Simulation summary

Formula & Symmetry & System & Theory & Remark & Result \\
\hline
orthorhombic Ba$_{24}$Sr$_{11}$YbO$_{36}$ & Pmm2 & - & r2SCAN & the magnetic order is undecided & largest atomic moment 0.41 μB; magnetisation 0.00 T; size of the spin polarisation at Fermi level 0.00 %; lead of parallel spins over the best other order -4 meV per magnetic atom \\
orthorhombic LaTiO$_2$N & I2$_1$2$_1$2$_1$ & - & HSE06 & - & calculated least direct gap 2.32 eV; calculated band gap with spin-orbit coupling 2.28 eV \\
tetragonal Si$_3$C & P-4m2 & (101) surface & r2SCAN & on the SiC side of (101), C next to Si, H to C and Si & barrier to splitting adsorbed CH4 in r2SCAN 1.35 eV; barrier to splitting gaseous CH4 in r2SCAN 1.288 eV; transition-state energy for splitting CH4 in r2SCAN 1.29 eV \\
LiGe3Te4 & Cmmm & (010) surface & r²SCAN+rVV10 & - & surface energy 0.31 J/m² \\
orthorhombic RbY$_2$AgS$_4$ & Cmcm & - & r²SCAN+rVV10, without spin-orbit coupling, over all directions & - & mean electron effective mass 0.83 electron masses \\
monoclinic LuZr$_2$N$_3$ & C2/m & - & r2SCAN & - & net magnetic moment 0.00 μB per atom \\
rhombohedral CdAlSbTe & R3m & - & r²SCAN+rVV10 & - & volume 31.7 Å³ per atom \\
rocksalt BaO & - & - & r2SCAN & - & net magnetic moment 0.00 μB per atom \\
Na3AsSe3 & P213 & - & r²SCAN+rVV10 & - & density 3.72 g/cm³; energy above competing phases -43 meV/atom; cohesive energy 3.03 eV/atom \\
orthorhombic CaPb$_{23}$O$_{24}$ & Amm2 & (102) surface & r²SCAN+rVV10 & - & surface energy 0.40 J/m² \\
cubic Y$_4$As$_3$ & I-43d & (100) surface & r²SCAN+D4 & - & surface energy 1.16 J/m² \\
monoclinic Bi$_3$O$_4$Cl & C2/c & - & HSE06 with spin-orbit coupling where it matters, at 300 K & - & density-of-states mass of the electrons in HSE06 0.47 mₑ \\
cubic Ho$_3$Al$_5$O$_{12}$ & Ia-3d & - & HSE06 & - & formation energy -3.43 eV per atom \\
α-B$_2$O$_3$ & P3$_1$21 & - & HSE06 & - & calculated least direct gap 8.72 eV \\
cubic ordered Ga$_{0.75}$Al$_{0.25}$P & P-43m & - & r2SCAN & - & net magnetic moment 0.00 μB per atom \\
monoclinic GeC$_6$As$_2$H$_{18}$Cl$_4$ & P2$_1$/c & - & r²SCAN+rVV10 & - & volume 11.5 Å³ per atom \\
I-Cu$_2$MoS$_4$ & I-42m & substitutional Ag on the Mo site & the study of a defect in HSE06 (with r²SCAN+rVV10's lattice and size correction) & - & defect's donor level by HSE06, below the conduction-band bottom 1.45 eV; defect's acceptor level by HSE06, above the valence-band top 1.00 eV; defect's deepest level by HSE06, from the nearer band edge 0.98 eV \\
rhombohedral Rh$_{36}$PtSn$_{23}$ & R3 & - & r2SCAN & - & shear modulus 47 GPa; Young's modulus 128 GPa \\
rhombohedral ordered SrZr$_{0.2}$Ti$_{0.8}$O$_3$ & R-3m & (01-12) surface & r2SCAN & - & ionization potential 5.92 eV \\
monoclinic Lu$_{12}$Ta$_3$TcO$_{28}$ & C2 & - & HSE06 & - & calculated band gap 2.27 eV \\
CaPbTeO6 & P312 & - & r²SCAN+rVV10 & - & density 6.28 g/cm³; energy above competing phases 7 meV/atom; cohesive energy 4.46 eV/atom \\
orthorhombic VFe$_4$ & Fmmm & (010) surface & r2SCAN & - & surface energy 2.63 J/m² \\
orthorhombic BeAl$_2$O$_4$ & Pnma & - & r2SCAN & - & electronic permittivity by r2SCAN 2.99 \\
MgCu4Sn-type GdMgNi$_4$ & - & (100) surface & r2SCAN & - & work function 4.01 eV \\